crystal	space group	functional	result
CaNiNb2N4	#63	r²SCAN	distance between the nearest nickel and nitrogen atoms 1.91 Å; distance between the nearest niobium and nitrogen atoms 2.06 Å; distance between the nearest calcium and nitrogen atoms 2.34 Å
Y2Rh3PdIn2	#156	r²SCAN	formation enthalpy -0.74 eV/atom